Calculated properties

Crystal  Symmetry  System  Theory  Remark  Result
solid Cr(C12H20N)2 (C12H20N has SMILES CC(C)(C)c1ccc(C(C)(C)C)[n-]1)  -  molecular crystal, space group P-421c, 4 formula units per primitive cell  PBE0-D4//rev-vdW-DF2  the same calculation in rev-vdW-DF2 missed its lab check on differences between like compounds  ΔE_sub (static, no vibrations) 107.9 kJ/mol; estimated sublimation enthalpy ΔH_sub at 298 K (static ΔE_sub − 2RT) 102.9 kJ/mol; D4 dispersion contribution to the static sublimation energy 128.5 kJ/mol
niobium cluster (n = 2) on a monolayer MoTe₂ support  -  energetically preferred 3D or upright adsorption geometry  r2SCAN+rVV10  the heaped form may be barely stable, or a saddle  d_min(Nb-Nb) in the cluster 2.03 Å; shortest bond length to surface Te 2.87 Å; overall charge state of the cluster from Bader charge analysis 0.42 e; sum of the Hirshfeld spin moments of the cluster atoms 2.1 Bohr magnetons; E_adh, frozen free-cluster reference (positive = bound) 1.44 eV
aqueous cleavage of the Ge-H bond of GeH₃-H by HF₂⁻ with NH₄⁺  -  direct reaction with 1 M pre-associated etchant without forming an adduct, 3 extra explicit solvent waters  PBE0-D3(BJ)/SMD//B3LYP-D4  this method missed its lab check; the change with temperature is unreliable; ωB97M-V's barriers for Ge and SiGe are far above those from measured etch rates  decadic logarithm of the Eyring–Polanyi rate per bond in s⁻¹ at 80 °C with the pre-formed etchant complex at 1 mol dm⁻³ -6.3
N substituting for O together with added H near the amorphous SiO₂/amorphous InGaZnO₄ interface (structural model 2)  -  at a depth of 3.5 Å in amorphous InGaZnO₄ from interface 2  DFT (r2SCAN)  one site in one model; includes a wider rearrangement of the stack; the passivant doesn't stay bonded at the defect; not checked against measurements  Eb(H) at constant q = +1 (vs. free H atom, Eb > 0 means bound) 5.00 eV
amorphous oxide with a metal composition of In:Ga:Zn = 1:3:6  -  O atom (bonded to 2 Ga and 1 Zn; 3.76 Å from the defect) at interstitial H (charge -1; as a hydroxyl; nearest metals Zn at 2.4 Å, In at 2.6 Å, Ga at 2.6 Å, Ga at 2.6 Å and Zn at 2.7 Å)  DFT (r2SCAN)  such values missed their lab check; a learned potential made the glass; metals trap two of the electrons, and in HSE06 such forms are almost never as stable as charge +1  C_Q(¹⁷O) 4.13 MHz; EFG asymmetry parameter η 0.80
the transition state of the gas-phase silylation MnCp2 + SiH4 → Mn(SiH3)Cp + CpH  -  sextet path  ωB97X-D3(BJ)  -  r_Mn–C (breaking bond) 2.45 Å; Mayer bond order for the Mn-C bond being cleaved 0.81; r_H–Si (breaking bond) 1.90 Å; Mayer bond order for the H-Si bond being cleaved 0.43; forming Mn–Si bond length 2.64 Å; MBO of the forming Mn–Si bond 0.52
H/Si₀.₅Ge₀.₅(100)-(2×1) at a coverage of one H on each dimer atom  -  etch step (*GeH)(*Si)2Si(OH) + H2O(g) → (*GeH)(*Si)Si(OH)2 + *SiH (H2O breaking the Si-Si back bond), target Si bound before the step to O at 1.66 Å, Ge at 2.47 Å and two Si neighbours at 2.35 and 2.36 Å, 2.36 Å bond severed, in-plane cell area 1.22 nm²  HSE06-D3(BJ)//r2SCAN+rVV10 with a ωB97M-V cluster correction  r2SCAN+rVV10 missed its lab check on barriers; one random arrangement of the alloy  intrinsic activation barrier (referenced to the adsorbed reactants) 1.61 eV; E(TS) − E(separated reactants) 1.15 eV; back-reaction barrier 1.67 eV
MoN  Pnma  Zn diffusion via vacancies, Mo-site substitution plus Mo vacancy, b < c < a cell convention, element-rich limits at the elemental phases or spontaneous vacancy onset, ignoring other compounds  RPBE on r2SCAN geometries  the same calculation in r2SCAN missed its lab check; the perfect host can distort, which makes this less sure; a structure wasn't relaxed in its final electronic state; diffusion in real samples may be far faster  diffusion activation energy at the equilibrium vacancy concentration under Mo-rich conditions 3.12 eV; diffusion activation energy at the equilibrium vacancy concentration under N-rich conditions 2.68 eV
gaseous SiCl2(PMe3)  -  name: dichloro(trimethylphosphine)silicon  G0W0@ωB97X-D3(BJ)//ωB97X-D3(BJ)  -  binding energy of occupied level 13 counted down from the HOMO, degenerate levels counted once 16.4 eV; binding energy of occupied level 14 counted down from the HOMO, degenerate levels counted once 19.0 eV
wurtzite GaN  -  N-site vacancy complexed with a P substitutional on N, charge +3, Cs symmetry, local vibrational mode: the highest of 3, in a phonon gap  DFT (r2SCAN)  -  mode kinetic energy fraction on the defect P 0.46; kinetic energy distribution (KED) fraction for one nitrogen atom in the vicinity of the defect 0.13; kinetic energy fraction of the mode localized on a Ga neighbor at 2.20 Å from the defect P 0.06; kinetic energy fraction of the mode localized on a Ga neighbor at 2.18 Å from the defect P 0.06; inclination to the c axis of the motion of the phosphorus atom in the defect 43 °
perovskite (SrZrO₃)_8 cell with 1 H inserted interstitially and In occupying 1 of the Zr positions  -  lowest-energy configuration found, zero stress, space group P1, pseudocubic axes with a ≤ b ≤ c  DFT (LDA)  not checked against measurements  a 4.051 Å; cell length b 4.068 Å; unit-cell edge length c 4.076 Å; V per formula unit 67.16 Å3; mean octahedron–anion–octahedron bond angle 153.2 °; greatest deviation of any interaxial angle from 90° 0.9 °
diamond (C)  -  C self-interstitial complexed with an Al substitutional, charge 0, spin 1/2, about C1 symmetry, nucleus: C with 4 C at 1.48 to 1.60 Å, 2.16 Å from the atom with the most spin  hybrid DFT (HSE06)  -  isotropic ¹³C hyperfine coupling constant 56.7 MHz; b(¹³C) (where A∥ = a + 2b) 5.76 MHz; integrated spin magnetization in the atom's Voronoi volume 0.043 electrons; integrated s spin density inside the atomic PAW sphere 0.008 electrons; atomic p spin population ρp (PAW sphere) 0.024 electrons
gas-phase protolysis Ru(acac)3 + HI → Ru(acac)2I + Hacac  -  Hacac: acetylacetone (enol), acac: acetylacetonate  PBE0-D3(BJ)//ωB97X-D3(BJ)  the same calculation in ωB97M-V missed its lab check on activation energies  Δ‡H at 298 K (doublet PES, referenced to separated reactants) 52.6 kJ/mol
reaction Ni(CH2CHCH)(Cp)* → Ni(Cp)* + CH2CHCH* on Ni/Si-terminated NiSi(010) (axes b < a < c)  -  -  harmonic transition-state theory on RPBE//rev-vdW-DF2  -  log10 of the backward rate constant in site⁻¹ s⁻¹ at 300 °C and unit coverages 0.7
amorphous oxide with a metal composition of In:Ga:Zn = 3:2:1  -  O atom (neighbours In at 2.13 Å (which has 5 O), In at 2.16 Å (6 O), In at 2.21 Å (6 O), In at 2.35 Å (5 O)), defect-free, melt-quenched sample 4  r2SCAN ΔSCF  not checked against measurements; a learned potential made the glass  O 1s core-level shift (CLS) from the mean O binding energy in the pristine film -0.31 eV
SrTiO₃ (perovskite, 8 f.u. cell, 6 Ba in place of Sr, 6 Zr in place of Ti)  -  one quasirandom supercell, unstressed, monoclinic Cm, pseudocubic a ≤ b ≤ c, single domain at T = 0 K under constant strain  DFT (LDA)  not checked against measurements; the cell is polar, so this may be a frozen ferroelectric's response; omits the quantum motion that keeps real SrTiO3 non-polar  dielectric constant along b between fields of ±1 MV/cm 66.8; polarisation response to a 1 MV/cm field along b, in the less polarisable sense 5.45 μC/cm²; energy-storage density W at E = 1 MV/cm (E ∥ b, stiffer polarity) 2.67 J/cm³; change in polarization on applying 1 MV/cm along the softer of the ±b directions 6.21 μC/cm²; b-axis energy storage density (ESD) at 1 MV/cm in the softer sense 3.13 J/cm³
a-InZnO (In:Zn = 2:1)  -  O atom (bonded to 3 In and 1 Zn; 3.56 Å from the defect) at an O vacancy (charge +2; the missing O was bonded to 1 In and 3 Zn; nearest metals Zn at 1.9 Å, Zn at 2.3 Å, Zn at 2.4 Å, In at 2.5 Å and In at 3.3 Å)  DFT (r2SCAN)  such values missed their lab check; a learned potential made the glass  C_Q(¹⁷O) -1.52 MHz; EFG asymmetry parameter η 0.68
a-InGaO (In:Ga = 1:1)  -  O atom (bonded to 2 In and 2 Ga; 3.80 Å from the defect) at interstitial H (charge +1; as a hydroxyl; nearest metals Ga at 2.5 Å, In at 2.7 Å, In at 2.7 Å, Ga at 2.8 Å and In at 3.1 Å)  HSE06 on r2SCAN geometries  such values missed their lab check; a learned potential made the glass  C_Q(¹⁷O) -2.89 MHz
SnS2  P-3m1  1T polytype, in shear on (0001) along [-1100], other stresses relaxed  r2SCAN+rVV10  the indices depend on the axes' setting, which may be turned 180° about c from the usual one  true shear stress τ at γ = 14% 0.92 GPa; true shear stress τ at γ = 17.5% 0.79 GPa
adsorbate-free Co (0001) facet  -  surface Co atom (bonded to 9 Co, and to C of the adsorbate; level with the adsorbate-free surface's top heavy atom) beside intact adsorbed benzotriazole, adsorption density 1.19 nm⁻²  r2SCAN+rVV10  -  shortest Co–Co bond 2.38 Å; upper end of the Co–Co bond-length range 2.53 Å; distance from surface Co to the bonded C atom of the adsorbate 2.35 Å
amorphous indium gallium oxide (In:Ga = 1:5 in atomic ratio) with interstitial oxygen  -  where, in charge state 0, a peroxide bond joins an O lying 1.97 and 2.01 Å from two Ga atoms to an O lying 1.95 Å from Ga and 2.23 Å from In  DFT (r2SCAN)  a learned potential made the glass; not checked against measurements, and a related check on crystals missed; a single hole may be bound too weakly; one site in one model  (−1/−2) charge transition level below the CBM 1.45 eV; (−1/−2) charge transition level above the VBM 0.64 eV
hexagonal La₂O₃  -  N substitutional on O complexed with a N substitutional on O, charge +3, spin 1/2, on the O site with 4 La at a mean 2.39 Å and the O site with 4 La at a mean 2.39 Å, about Ci symmetry, nucleus: N with 1 N at 1.18 Å and 4 La at 2.58 to 2.99 Å, part of the defect and with the most spin, mean of 2 alike  PBEsol on HSE06 geometries  -  isotropic hyperfine parameter A_iso of ¹⁴N 1.66 MHz; nitrogen-14 anisotropic hyperfine parameter (A∥ − a)/2 19.5 MHz; ¹⁴N nuclear quadrupole coupling constant 4.49 MHz; integrated spin magnetization in the atom's Voronoi volume 0.379 electrons
a-InZnO (In:Zn = 5:1)  -  O atom (bonded to 3 In and 1 Zn; 3.02 Å from the defect) at an O vacancy holding one H (charge -1; as H on metal; the missing O was bonded to 3 In; nearest metals In at 1.8 Å, In at 2.1 Å, In at 2.4 Å, In at 3.4 Å and In at 3.6 Å)  HSE06 on r2SCAN geometries  such values missed their lab check; a learned potential made the glass; it may ionize in a larger cell; metals trap two of the electrons, and in HSE06 such forms are almost never as stable as charge +1  C_Q(¹⁷O) 1.18 MHz
amorphous oxide with a metal composition of In:Ga:Zn = 2:1:1  -  O atom (bonded to 1 In, 1 Ga and 1 Zn; 3.23 Å from the defect) at interstitial H (charge -1; as H on metal; nearest metals In at 1.8 Å, In at 1.9 Å, Zn at 2.7 Å, Zn at 3.0 Å and In at 3.2 Å)  DFT (r2SCAN)  such values missed their lab check; a learned potential made the glass; usually not the lowest form at this charge  C_Q(¹⁷O) 2.03 MHz; EFG asymmetry parameter η 0.61